Computed values

At the PET-OMat-S (machine-learned potential) level, Mg5HgS6 [P3m1, no. 156] shows a lowest zone-center optical phonon frequency (negative if imaginary) of 28.92 cm⁻¹.